Simulation summary

Compound	Symmetry	System	Method	Bader charge of Rh (at the transition state) [e]	Magnetic moment of Rh (at the transition state) [μB]	Relaxation volume (at the transition state) [Å³]	Shortest Rh-B distance (at the transition state) [Å]	Shortest Rh-Ta distance (at the transition state) [Å]
hexagonal TaB2	P6/mmm, no. 191	vacancy-mediated rhodium diffusion, substitutional on the Ta site, paired with V_Ta	r2SCAN meta-GGA	-0.35	0	4.4	2.10	2.66